Simulation summary

With r2SCAN, we obtain for a (111)-oriented intermetallic CaAg2Ga surface [Pnma] a specific surface energy of 0.91 J/m^2.
With r2SCAN, we obtain for the (111) surface plane of tantalum platinum silicide Ta11PtSi24 [C2] a specific surface energy of 1.83 J/m^2.
Calculations on the (010) surface of Cd2Ta2O7 [C2/m] with r2SCAN yield a specific surface energy of 0.71 J/m^2.
Calculations on a (20-1)-oriented intermetallic Ca3NiSn3 surface [C2/m] (treated as non-magnetic) with r2SCAN yield a specific surface energy of 0.53 J/m^2.
Calculations on a (110)-oriented Ga2TeSe2 surface [I41md] with r²SCAN+rVV10 yield a specific surface energy of 0.53 J/m^2.
Calculations on a (10-11)-oriented intermetallic ErLu2Fe9 surface [R-3m] with r2SCAN yield a specific surface energy of 1.92 J/m^2.
Calculations on a (310)-oriented quadruple perovskite calcium copper ruthenate surface with r2SCAN yield a specific surface energy of 1.55 J/m^2.
Calculations on the (001) surface plane of magnesium zirconium titanium oxide Mg16ZrTi7O32 [C2] with r2SCAN (remark: may be polar) yield a specific surface energy of 2.03 J/m^2.
Calculations on a (100)-oriented intermetallic NbCoSn surface [F-43m] (treated as non-magnetic) with r2SCAN yield a specific surface energy of 2.44 J/m^2.
With r2SCAN, we obtain for the (21-30) surface plane of tantalum cobalt silicide Ta2Co3Si [P63/mmc] a specific surface energy of 2.95 J/m^2.
With r2SCAN, we obtain for a (221)-oriented Cu3Au-type Pd3Mn surface a specific surface energy of 1.68 J/m^2.
With r2SCAN, we obtain for a (114)-oriented intermetallic LiPd2Ag surface [I4/mmm] a specific surface energy of 1.15 J/m^2.
With r²SCAN+rVV10, we obtain for the (102) surface of MgSnAsP [I212121] a specific surface energy of 0.85 J/m^2.
Calculations on a (100)-oriented intermetallic Ti5Ru6Al surface [Immm] with r2SCAN yield a specific surface energy of 2.78 J/m^2.
Calculations on the (100) surface of Mg3CdGa8Sn4N16 [I-4m2] with r2SCAN yield a specific surface energy of 1.95 J/m^2.
Calculations on the (01-12) surface of Y2Pt3Cu [R-3m] with r2SCAN yield a specific surface energy of 1.54 J/m^2.